At the r2SCAN meta-GGA level, SrLaOs2N4 [P4/mmm] shows a computed Eg of 0.00 eV. At the r²SCAN+rVV10 level, Na4CuAgSb2 [Amm2] shows a computed Eg of 0.70 eV. According to HSE06 hybrid DFT, Na2Al2Sb2O7 [P-3m1] has a computed Eg of 4.17 eV. At the HSE06 hybrid DFT level, KGeBrF2 [Pnma] shows a computed Eg of 4.90 eV. Experiment gives KF (Fm-3m) a band gap of 11.0 eV. According to HSE06 hybrid DFT, CsCl-type potassium fluoride has a computed Eg of 8.92 eV. When MoO3 (α, Pnma) is measured, the band gap is 3.1 eV. At the DD-r²SCANH with spin-orbit coupling level, MoO3 [P31m] shows a computed Eg of 4.18 eV. Measurements on PbO (P4/nmm) find a band gap of 1.9 eV (litharge (α, tetragonal)). At the DD-r²SCANH with spin-orbit coupling level, PbO [P4/nmm] shows a computed Eg of 2.71 eV. According to r²SCAN+rVV10, Pb2AcF7 [I4/mmm] has a computed Eg of 5.12 eV. At the r²SCAN+rVV10 level, Ge2SiH [P1] shows a computed Eg of 0.74 eV. According to HSE06 hybrid DFT, orthorhombic silicon(IV) sulfide has a computed Eg of 3.76 eV. According to r2SCAN meta-GGA, BaZnGe [P63/mmc] has a computed Eg of 0.00 eV. At the r2SCAN meta-GGA level, RbPtTl [P63/mmc] (NSP calculation) shows a computed Eg of 0.00 eV.